DFT-r2SCAN run on anatase IrO2 (I41/amd) finished: a = 3.886 angstrom, lattice parameter c = 9.577 angstrom
DFT-PBE run on BaSrTi2O6 (Amm2, #38) finished: a = 3.960 angstrom, lattice parameter b = 7.925 angstrom, lattice parameter c = 8.214 angstrom, ρ_calc = 5.368 g/cc, average nearest-neighbour interatomic distance = 2.078 angstrom, mean interatomic distance between titanium and its 5 nearest neighbouring atoms = 1.959 angstrom
DFT-r2SCAN run on tetragonal AgGaS2 finished: a = 5.757 angstrom, lattice parameter c = 10.39 angstrom [expt.: a = 5.755 Å]
DFT-PBEsol run on VW2, (001)-oriented slab, about 13 Å thick ({110} on the underlying cubic axes) finished: a = 3.098 angstrom, lattice parameter b = 4.428 angstrom, average nearest-neighbour interatomic distance = 2.591 angstrom, thickness t measured between outermost atomic centres = 10.61 angstrom
DFT-PBEsol run on β-Ge3N4 (P63/m, #176), In substitutional on Ge, 1 in 12 finished: a = 8.214 angstrom, lattice parameter c = 3.127 angstrom, average of the 4 shortest interatomic distances from the doping site = 2.041 angstrom, relative change in volume per atom = 3.207 %
DFT-PBEsol run on Ba2TiMoO6 (P4/mmm, #123) finished: a = 3.990 angstrom, lattice parameter c = 8.055 angstrom
PBE+D3(BJ) run on In3GaSe4 (P3m1), Zn substituting for Ga, 1 in 4 finished: a = 3.968 angstrom, lattice parameter c = 16.38 angstrom, average of the 4 shortest interatomic distances from the doping site = 2.525 angstrom, relative change in volume per atom = -0.919 %
DFT-PBEsol run on LaNi2As2 (Cmme, #67) finished: a = 5.949 angstrom, lattice parameter b = 5.959 angstrom, lattice parameter c = 9.357 angstrom
DFT-PBEsol run on TaNb2N3 (P-6m2, #187), Se substitutional on N (next to 6 Nb), 1 in 12 finished: a = 2.979 angstrom, lattice parameter c = 8.747 angstrom, average of the 6 shortest interatomic distances from the doping site = 2.383 angstrom, relative change in volume per atom = 5.201 %
DFT-r2SCAN run on chalcopyrite CuInSe2 (I-42d), Si substituting for In, 1 in 8 finished: a = 5.791 angstrom, lattice parameter c = 11.61 angstrom, average of the 4 shortest interatomic distances from the doping site = 2.467 angstrom, relative change in volume per atom = -1.043 %
DFT-r2SCAN run on HfTaN2 (P-6m2, #187) finished: a = 3.027 angstrom, lattice parameter c = 5.557 angstrom, ρ_calc = 14.59 g/cc, average nearest-neighbour interatomic distance = 2.220 angstrom, min. internuclear distance = 2.206 angstrom
DFT-PBEsol run on ordered Si0.5Ge0.5 (R-3m, #166), P substitutional on Ge, under -1% of biaxial strain in the (0001) plane ({111} on the underlying cubic axes), 1 in 14 finished: a = 3.893 angstrom, lattice parameter c = 19.27 angstrom, average of the 4 shortest interatomic distances from the doping site = 2.360 angstrom, relative change in volume per atom = -0.196 %
DFT-PBEsol run on ordered Hf0.5Ti0.5Si (Pmn21, #31) finished: a = 3.688 angstrom, lattice parameter b = 6.640 angstrom, lattice parameter c = 5.099 angstrom, ρ_calc = 7.516 g/cc, average nearest-neighbour interatomic distance = 2.513 angstrom, min. internuclear distance = 2.419 angstrom
DFT-PBEsol run on ZrTiSi2 (Pm), Ta substituting for Ti (site 3 of 4), 12.5% Ta finished: a = 5.138 angstrom, lattice parameter b = 3.706 angstrom, lattice parameter c = 13.41 angstrom, average of the 7 shortest interatomic distances from the doping site = 2.695 angstrom, relative change in volume per atom = -0.018 %
PBE+D3(BJ) run on WMoS4 (Cm) finished: a = 12.16 angstrom, lattice parameter b = 3.155 angstrom, lattice parameter c = 5.466 angstrom, ρ_calc = 6.537 g/cc, average nearest-neighbour interatomic distance = 2.401 angstrom, β (conventional cell) = 98.62 deg
DFT-PBE run on Ti3Hf2C2N3 (I4/mmm, #139), P substitutional on C, 25% P finished: a = 3.228 angstrom, lattice parameter c = 22.12 angstrom, average of the 6 shortest interatomic distances from the doping site = 2.343 angstrom, relative change in volume per atom = 5.903 %